First-principles data

| compound | symmetry | functional | volume [Å³/atom] |
|---|---|---|---|
| NpSnCl6 | R-3 | r²SCAN+U | 30.3 |
| SrPuRuO₆ | P3̄1c | r2SCAN | 15.1 |